Simulation summary

1. LaScTaIr2 (I-4m2): r2SCAN Bader partial charge averaged over La sites 1.50 e, Bader partial charge averaged over Sc sites 1.49 e, Bader partial charge averaged over Ta sites 1.01 e, Bader partial charge averaged over Ir sites -2.00 e
2. Co5RuAl6 (Cmmm): r2SCAN (remark: metallic, and in good metals electrons carry most of the heat) Pugh's ductility index (B/G) 1.41, longitudinal wave speed cL 7.31 km/s, S-wave velocity VS 4.41 km/s, average acoustic velocity 4.88 km/s, T_Debye 640 K, lower limit of lattice thermal conductivity 1.7 W/(m K)